DFT results

| Compound | System | Functional | Remark | Adsorption energy before reaction (negative if bound) [eV] | Reaction energy (from the separated reactants to the separated products) [eV] | Reaction energy (from the separated reactants to the separated products, at the best site found) [eV] | Reaction energy (from the separated reactants to the adsorbed products, before desorption) [eV] | Desorption energy of the gaseous product [eV] |
|---|---|---|---|---|---|---|---|---|
| alpha-cristobalite SiO2 (101) surface, single silanol coverage 4.9 /nm² | reaction O-VO(OiPr)2* + H → O-VO(OiPr)(OCMe2)* + H2 (hydrogen abstraction by a radical; following O-H* + VO(OiPr)3 → O-VO(OiPr)2* + iPrOH; the grafted V is bonded to one O of the surface), 1.63 nm² cell | rev-vdW-DF2//r2SCAN+rVV10 | not checked against measurements | -0.06 | -1.19 | -1.16 | -1.24 | 0.05 |